According to PBEsol, tetragonal dimagnesium germanide (P4/nmm) has a ρ × λ parallel to the c axis of 34.65 10⁻¹⁶ Ω m².
At the r2SCAN level, hexagonal Ba3La (P-6m2) (cell parameters taken from Ba3Sr) shows a ρ × λ parallel to the c axis of 38.73 10⁻¹⁶ Ω m².
At the r2SCAN level, Pd2Al (I4/mmm) shows a ρ × λ parallel to the c axis of 9.790 10⁻¹⁶ Ω m².
At the r2SCAN level, tetragonal MgZr4Ag (P4/mmm) (cell parameters taken from MgZr4Cu) shows a ρ × λ parallel to the c axis of 23.72 10⁻¹⁶ Ω m².
At the r2SCAN level, ScAg2Zn3 (P6/mmm) (on the lattice of ScPd2Zn3) shows a ρ × λ parallel to the c axis of 9.878 10⁻¹⁶ Ω m².
At the r2SCAN level, hexagonal Ni3AuSn2 (P6/mmm) shows a ρ × λ parallel to the c axis of 9.463 10⁻¹⁶ Ω m².
According to r2SCAN, tetragonal LaSi2Al2 (I4/mmm) has a ρ × λ parallel to the c axis of 8.428 10⁻¹⁶ Ω m².
According to PBEsol, trigonal Nb2CuCS2 (P3m1) has a ρ × λ parallel to the c axis of 74.54 10⁻¹⁶ Ω m².
According to r2SCAN, trigonal SrLuZn2Si2 (P-3m1) (cell parameters taken from SrLaZn2Si2) has a ρ × λ parallel to the c axis of 119.1 10⁻¹⁶ Ω m².
At the r2SCAN level, YSi2Ge2 (P-3m1) shows a ρ × λ parallel to the c axis of 14.81 10⁻¹⁶ Ω m².
At the r2SCAN level, Y2ScAg3 (P4/mmm) (on the lattice of Y2ScCu3) shows a ρ × λ parallel to the c axis of 12.88 10⁻¹⁶ Ω m².
According to r2SCAN, tetragonal LaAgZnAl2 (I-4m2) has a ρ × λ parallel to the c axis of 11.62 10⁻¹⁶ Ω m².
At the r2SCAN level, SrGa2Ge2 (P-3m1) shows a ρ × λ parallel to the c axis of 78.75 10⁻¹⁶ Ω m².
At the r2SCAN level, tetragonal SrPt2ZnCd (I-4m2) (cell parameters taken from SrPt2ZnIn) shows a ρ × λ parallel to the c axis of 12.16 10⁻¹⁶ Ω m².
According to r2SCAN, SrAg3Ga (I4mm) has a ρ × λ parallel to the c axis of 25.99 10⁻¹⁶ Ω m².
According to r2SCAN, tetragonal HfZr4Zn (P4/mmm) has a ρ × λ parallel to the c axis of 19.62 10⁻¹⁶ Ω m².